First-principles data

Within PET-OMat-S (machine-learned potential), Ba6Sn2PbGe3 in C2 is found to have a Voigt–Reuss–Hill shear modulus of 14.39 GPa, an E<sub>Hill</sub> of 36.65 GPa, a highest zone-center phonon frequency of the computed cell of 152.2 1/cm, an excess enthalpy over a mechanical mixture of Amm2 Ba<sub>2</sub>SnGe and Amm2 Ba<sub>2</sub>PbGe of 0.240 meV/atom, a ν<sub>H</sub> of 0.273 and an isotropic aggregate V<sub>P</sub> of 2.917 km s⁻¹.

Within r2SCAN, KInRuH<sub>6</sub> in #149 is found to have a Voigt–Reuss–Hill shear modulus of 15.37 GPa, an E<sub>Hill</sub> of 41.05 GPa, a C<sub>11</sub> of 108.7 GPa, a C<sub>12</sub> of 53.77 GPa and a C<sub>13</sub> of 12.06 GPa.

Ga<sub>6</sub>N<sub>2</sub>Sb<sub>3</sub>As in #1 was studied in PET-OMAD-S (machine-learned potential), where its Voigt–Reuss–Hill shear modulus equals 40.01 GPa, its E<sub>Hill</sub> equals 101.2 GPa, its highest zone-center phonon frequency of the computed cell equals 577.9 1/cm, its excess enthalpy over a mechanical mixture of Imm2 Ga<sub>3</sub>NAs<sub>2</sub> and Imm2 Ga<sub>3</sub>NSb<sub>2</sub> equals 10.79 meV/atom, its ν<sub>H</sub> equals 0.264 and its isotropic aggregate V<sub>P</sub> equals 4.572 km s⁻¹.

Pd2NiRu5 in I4/mmm was studied in PET-OMat-S (machine-learned potential), where its Voigt–Reuss–Hill shear modulus equals 115.2 GPa, its E<sub>Hill</sub> equals 298.4 GPa, its C<sub>11</sub> equals 362.0 GPa, its C<sub>12</sub> equals 189.8 GPa, its C<sub>13</sub> equals 185.3 GPa and its C<sub>33</sub> equals 340.7 GPa.

BaBi2ZrO6 in R-3 was studied in PBEsol, where its Voigt–Reuss–Hill shear modulus equals 32.33 GPa, its E<sub>Hill</sub> equals 83.45 GPa, its C<sub>11</sub> equals 124.5 GPa, its C<sub>12</sub> equals 66.75 GPa and its C<sub>13</sub> equals 29.69 GPa.

Within PBEsol, Rb<sub>3</sub>CrO<sub>3</sub>F<sub>3</sub> in #146 is found to have a Voigt–Reuss–Hill shear modulus of 11.32 GPa, an E<sub>Hill</sub> of 30.44 GPa, a C<sub>11</sub> of 49.80 GPa, a C<sub>12</sub> of 28.84 GPa and a C<sub>13</sub> of 24.05 GPa.

Au2AlGaSSe3 in P1 was studied in PBEsol, where its Voigt–Reuss–Hill shear modulus equals 15.50 GPa, its E<sub>Hill</sub> equals 42.02 GPa, its highest zone-center phonon frequency of the computed cell equals 374.4 1/cm, its excess enthalpy over a mechanical mixture of C2 Au<sub>2</sub>Ga<sub>2</sub>SSe<sub>3</sub> and C2 Au<sub>2</sub>Al<sub>2</sub>SSe<sub>3</sub> equals 1.175 meV/atom, its ν<sub>H</sub> equals 0.355 and its isotropic aggregate V<sub>P</sub> equals 3.152 km s⁻¹.

TaIrGa<sub>5</sub> in #123 was studied in PBEsol, where its Voigt–Reuss–Hill shear modulus equals 35.79 GPa, its E<sub>Hill</sub> equals 98.91 GPa, its C<sub>11</sub> equals 170.6 GPa, its C<sub>12</sub> equals 118.6 GPa, its C<sub>13</sub> equals 118.2 GPa and its C<sub>33</sub> equals 214.4 GPa.

Within PET-OMAD-S (machine-learned potential), Ba<sub>2</sub>AgO<sub>2</sub>I in #166 is found to have a Voigt–Reuss–Hill shear modulus of 13.96 GPa, an E<sub>Hill</sub> of 37.57 GPa, a C<sub>11</sub> of 64.79 GPa, a C<sub>12</sub> of 33.83 GPa, a C<sub>13</sub> of 26.09 GPa and a C<sub>33</sub> of 63.20 GPa.

RhCo2Sn in P4/mmm was studied in MACE-MPA-0 (machine-learned potential), where its Voigt–Reuss–Hill shear modulus equals 61.84 GPa, its E<sub>Hill</sub> equals 165.1 GPa, its C<sub>11</sub> equals 220.3 GPa, its C<sub>12</sub> equals 166.7 GPa, its C<sub>13</sub> equals 137.0 GPa and its C<sub>33</sub> equals 190.7 GPa.

Co<sub>3</sub>Zn in #123 was studied in MACE-MPA-0 (machine-learned potential), where its Voigt–Reuss–Hill shear modulus equals 84.17 GPa, its E<sub>Hill</sub> equals 216.8 GPa, its C<sub>11</sub> equals 277.2 GPa, its C<sub>12</sub> equals 71.15 GPa, its C<sub>13</sub> equals 149.2 GPa and its C<sub>33</sub> equals 247.5 GPa.

ScMoSnN in P-6m2 was studied in SevenNet-0 (machine-learned potential), where its Voigt–Reuss–Hill shear modulus equals 48.70 GPa, its E<sub>Hill</sub> equals 134.0 GPa, its C<sub>11</sub> equals 236.3 GPa, its C<sub>12</sub> equals 141.6 GPa, its C<sub>13</sub> equals 148.3 GPa and its C<sub>33</sub> equals 266.9 GPa.